{"compound": "Li₈PbO₆", "space_group": "#148", "method": "r2SCAN", "highest polar longitudinal frequency [cm-1]": 730}
{"compound": "FeRuTe₄", "space_group": "#10", "system": "p-type conduction", "method": "r²SCAN with spin–orbit coupling", "remark": "The undoped crystal's own electrons and holes change the coefficient by 10 μV/K or more up to 10¹⁹ per cm³ at 600 K and up to 10²⁰ at 900 K, and the second set's often at heavier doping and lower temperature too. Those values hang on the gap, and on giving electrons and holes the same relaxation time. r2SCAN usually makes a gap too narrow", "Seebeck coefficient at 300 K (doping 1e+18 per cm³) [μV/K]": 442, "Seebeck coefficient at 300 K (doping 1e+19 per cm³) [μV/K]": 249, "Seebeck coefficient at 300 K (doping 1e+20 per cm³) [μV/K]": 93, "Seebeck coefficient at 300 K (doping 1e+21 per cm³) [μV/K]": 34}
{"compound": "CrN", "space_group": "P-6m2", "method": "r2SCAN", "energy of formation [eV per atom]": -0.53, "experiment": "CrN (Fm-3m): formation enthalpy = -117.2 kJ/mol (298 K)"}
{"compound": "Al₄GeS₇", "space_group": "#31", "method": "r2SCAN", "electronic permittivity": 4.64, "ionic permittivity": 3.78, "refractive index": 2.15, "birefringence": 0.086, "reflectance below the gap": 0.134, "electronic polarisability [Å³ per formula unit]": 37.5}